r²SCAN+rVV10 gives H3 N1 O3 W1 (P1) a formation energy from the elements of -1.39 eV per atom.
r²SCAN, averaged at 300 K gives lead(II) bromide (Pnnm) a direction-averaged hole mass of 1.03 m0.
r2SCAN gives Li2 Ni1 Sn2 (I4₁/amd) a formation energy from the elements of -0.34 eV per atom.
r2SCAN predicts that Al4 Li1 Pt2 (R3̄m) has a minimum plasma energy over polarizations of 7.35 eV, an integrated solar absorptance A_sol of an optically flat surface of 22 %, a negative of the ratio of the real to the imaginary part of the permittivity at 800 nm of 4.50, a reflectance at 800 nm of 92 %, a T_vis (daylight, 10 nm thick film) of 68 % and a polarization contrast in reflectance at 800 nm of 1 points.
HSE06 with spin-orbit coupling predicts that Br2 Cl1 Ge1 Tl1 (Cm) has a HSE06 Rashba coefficient α_R at the VBM of 0.21 eV Å, a HSE06-calculated overall uniaxial share of spin polarisation at the conduction band edge of 85 %, an offset of the smallest direct gap above the band gap from the HSE06 hybrid functional with spin-orbit interaction of 0.00 eV, an overall weight of one spin axis in the VB-edge spin texture with the HSE06 hybrid functional of 52 % and a valley splitting at the valence band maximum (HSE06) of 0.000 meV.
r²SCAN, of the electrons alone predicts that Na2 Pt1 S2 (Cmc2₁) has a birefringence magnitude of 0.813.
r²SCAN+rVV10 predicts that Ge2 I2 Po1 (R3m) has a volume of 34.1 Å^3/atom.
r2SCAN predicts that Se1 Te2 Tl2 (Pnma) has a volume of 33.9 Å^3/atom.
at 0 K, r²SCAN predicts that K1 Li1 S2 Zn1 (I4̄m2) has a largest linear electro-optic coefficient at constant strain of 1.35 pm/V, a largest clamped electro-optic figure of merit n³r/ε with ε along the field of 1.45 pm/V and a maximum clamped electro-optic figure of merit n³r of 11.8 pm/V.
r2SCAN gives Al4 Ba1 O7 (C2/c) a magnetization M of 0.00 Bohr magnetons per atom.
a learned potential, on a structure that the potential relaxed and DFT didn't gives Hf2CSb2 (P-3m1) a volume after relaxation with a machine-learning interatomic potential instead of DFT of 20.46 Å^3/atom, an energy of formation ΔE_f from a machine-learned interatomic potential at the geometry optimized with that potential rather than DFT of -0.711 eV per atom and a MLIP energy above competing phases (MLIP-relaxed structure, no DFT relaxation) of 68 meV per atom.
r2SCAN gives Mg2RhP (Fm-3m) a magnetization M of 0.00 Bohr magnetons per atom.